First-principles data

## Al12P9Sb2As (Cm)
r2SCAN results
mean interatomic distance between arsenic and its 4 nearest neighbouring atoms: 2.419 Å
mean interatomic distance between antimony and its 4 nearest neighbouring atoms: 2.581 Å